First-principles data

formula; space group; case; method; remark; result
BN; F-43m; N on B's site, charge +1, spin 1/2, about C3v symmetry, nucleus: N with 3 B at 1.51 Å, with the most spin; r²SCAN on HSE06 geometries; in a test radical the isotropic part was over 25% off the all-electron value; "isotropic part of the nitrogen-14 hyperfine tensor 85.4 MHz; axial part b of the ¹⁴N hyperfine interaction (A∥ = a_iso + 2b) 31.8 MHz"
wurtzite AlN; -; complex formed by substitutional scandium on the aluminum site and substitutional lithium on the aluminum site, charge 0, spin 1, about Cs symmetry, nucleus: N with 2 Al at 1.83 Å, 1 Li at 1.96 Å and 1 Sc at 2.02 Å, 3.17 Å from the atom with the most spin; PBEsol on HSE06 geometries; -; "isotropic part of the nitrogen-14 hyperfine tensor 4.70 MHz; axial part b of the ¹⁴N hyperfine interaction (A∥ = a_iso + 2b) 5.33 MHz; ¹⁴N NQCC -1.54 MHz; Voronoi atomic spin population ρ 0.255 electrons"
sinoite (Si2N2O); -; complex formed by antisite oxygen on the nitrogen sublattice and substitutional aluminum on the silicon site, charge +1, spin 1/2, about C1 symmetry, nucleus: N with 2 Si at 1.70 to 1.71 Å and 1 Al at 1.78 Å, 2.87 Å from the atom with the most spin; DD-PBE0 on HSE06 geometries; -; "isotropic part of the nitrogen-14 hyperfine tensor 5.96 MHz; axial part b of the ¹⁴N hyperfine interaction (A∥ = a_iso + 2b) 2.51 MHz; ¹⁴N NQCC -1.49 MHz; Voronoi atomic spin population ρ 0.045 electrons"
β-Si3N4; -; complex formed by substitutional germanium on the silicon site and substitutional carbon on the silicon site, charge +1, spin 1/2, about C1 symmetry, nucleus: N with 3 Si at 1.74 to 1.75 Å, 2.79 Å from the atom with the most spin; HSE06; -; "isotropic part of the nitrogen-14 hyperfine tensor 6.00 MHz; axial part b of the ¹⁴N hyperfine interaction (A∥ = a_iso + 2b) 3.64 MHz; ¹⁴N NQCC -1.92 MHz; EFG asymmetry parameter η 0.22; Voronoi atomic spin population ρ 0.062 electrons; s contribution to the site's PAW-sphere spin magnetisation 0.003 electrons"
wurtzite GaN; -; complex formed by substitutional zinc on the gallium site and substitutional calcium on the gallium site, charge -1, spin 1/2, about Cs symmetry, nucleus: N with 4 Ga at 1.93 to 1.96 Å, 2.9 Å from the atom with the most spin, mean of 2 alike; DD-PBE0 on HSE06 geometries; -; "isotropic part of the nitrogen-14 hyperfine tensor 3.11 MHz; axial part b of the ¹⁴N hyperfine interaction (A∥ = a_iso + 2b) 2.49 MHz; ¹⁴N NQCC 0.23 MHz; Voronoi atomic spin population ρ 0.043 electrons"